Computed values

We ran DFT-r2SCAN on In₂ZnLaMg (I-4m2, tetragonal) and found that its cell volume per atom is 24.8 A^3/atom.
We ran r2SCAN+D3(BJ) on Ga₇Sc₄Si (Cm, monoclinic) and found that its cell volume per atom is 17.7 A^3/atom.